formula  symmetry  system  expt.  method  remark  ionization potential (IP) [eV]
Ga2TeSe  R3m  freestanding sheet, 2L  -  PBE+D3(BJ)  doubtful  4.8
SnPbO2  -  sheet  -  PBEsol  -  4.7
Sb4SeTe5  P2/m  sheet, 2 layers  -  r2SCAN+D3(BJ)  -  4.9
NaGdO2  I41/amd  (001) surface, 10.6 Å film  -  PBE  -  3.9
Sn3SiS8  -  freestanding sheet  -  PBE  -  6.6
wurtzite indium antimonide (11-20) surface  -  slab thickness = 4.6 Å  InSb (F-43m): ionisation energy = 4.9 eV  PBEsol  -  5.0
Bi2Sb2S3Te3  -  freestanding sheet  -  HSE06@PBE  doubtful  6.3
InGaAsBi (11-20) surface  R3m  slab thickness = 4.4 Å  -  r2SCAN  -  4.9
gallium phosphide (0001) surface  R-3m  slab thickness = 6.3 Å  GaP (F-43m): ionisation energy = 6.05 eV  HSE06@PBE  -  4.9
Na2HCl  -  slab cut parallel to the (11-20) plane, ~7 Å slab cut parallel to the {110} planes of the cubic parent structure  -  LDA  -  5.0
Pb5S4Te (110) surface  I4/m  slab thickness = 13.4 Å  -  HSE06@PBE  -  4.6
CaCdS2O8  Amm2  (010) surface, 10.4 Å film  -  revPBE+D3(BJ)  -  7.4